[PBE] Ca2FeSbO6 [P4/mmm]: D_calc = 4.768 g/cc, average distance from each atom to its closest neighbor = 2.083 Å, unit cell dimension a = 3.899 Å, lattice parameter c = 8.103 Å, average distance from the Sb site to its 6 nearest neighbors = 1.957 Å